1. Lu<sub>2</sub>GaAlS<sub>5</sub>O (Cm): MACE-MPA-0 (machine-learned potential) lowest optical phonon at the zone centre (negative if imaginary) -225.4 cm⁻¹
2. SnTi3Te8 (P-4): PBEsol lowest optical phonon at the zone centre (negative if imaginary) -79.23 cm⁻¹
3. KAlTi2O6 (P4/mmm): PET-OMat-S (machine-learned potential) lowest optical phonon at the zone centre (negative if imaginary) -340.8 cm⁻¹
4. Ti-Mo-Mn compound TiMoMn<sub>2</sub> (Fm-3m): PBE lowest optical phonon at the zone centre (negative if imaginary) 222.8 cm⁻¹
5. Li-Rh compound LiRh (P-6m2), -2% equibiaxial strain in (0001): SevenNet-l3i5 (machine-learned potential) lowest optical phonon at the zone centre (negative if imaginary) 115.6 cm⁻¹
6. lithium hexafluorostannate (Li<sub>2</sub>SnF<sub>6</sub>) (P-31m), +0.5% uniaxial strain parallel to [11-20]: r²SCAN lowest optical phonon at the zone centre (negative if imaginary) 177.3 cm⁻¹, mean electronic relative permittivity 2.169, long-wavelength refractive index (mean over directions) 1.473
7. SiGe<sub>3</sub> (P-4m2), +1.2% equibiaxial strain in (001): PBEsol lowest optical phonon at the zone centre (negative if imaginary) 82.10 cm⁻¹
8. BO<sub>2</sub>N, nanosheet, in-plane uniaxial ε = +1%, ⊥ shortest lattice translation, other dimensions kept constant: SevenNet-0 (machine-learned potential) lowest optical phonon at the zone centre (negative if imaginary) -590.7 cm⁻¹
9. ZrTa2 (I4/mmm), +3% uniaxial strain along [001], other dimensions held: EAM (force field) lowest optical phonon at the zone centre (negative if imaginary) 116.3 cm⁻¹
10. Zr-Ti-Zn-Al compound Zr<sub>3</sub>TiZnAl<sub>3</sub> (Pm): PET-OMat-S (machine-learned potential) lowest optical phonon at the zone centre (negative if imaginary) 71.11 cm⁻¹
11. magnesium hafnate (MgHfO<sub>3</sub>) (I4/mcm): SevenNet-0 (machine-learned potential) lowest optical phonon at the zone centre (negative if imaginary) -280.8 cm⁻¹
12. luzonite AlGa<sub>3</sub>As<sub>4</sub> (P-43m): GFN1-xTB (tight binding) lowest optical phonon at the zone centre (negative if imaginary) 55.80 cm⁻¹